DFT results

HSE06 on r²SCAN geometries run on amorphous oxide with a metal composition of In:Ga:Zn = 1:3:2, O atom (bonded to 1 In and 3 Zn; 2.87 Å from the defect) at an O vacancy holding two H (charge +2; as one H on metal and a hydroxyl; the missing O was bonded to 1 Ga and 3 Zn; nearest metals Zn at 1.8 Å, Zn at 1.9 Å, Ga at 2.2 Å, Zn at 2.9 Å and Ga at 3.3 Å) (remark: such values missed their lab check; a learned potential made the glass) finished: ¹⁷O quadrupole coupling constant (C_Q) = 2.91 MHz
HSE06 on r²SCAN geometries run on amorphous In-Ga-Zn oxide (In:Ga:Zn = 1:2:1), O atom (bonded to 1 In, 1 Ga and 1 Zn; 2.70 Å from the defect) at an O vacancy (charge +2; the missing O was bonded to 1 In and 2 Ga; nearest metals In at 2.4 Å, Ga at 2.4 Å, Zn at 2.7 Å, Zn at 2.8 Å and Zn at 3.0 Å) (remark: such values missed their lab check; a learned potential made the glass) finished: ¹⁷O quadrupole coupling constant (C_Q) = 5.18 MHz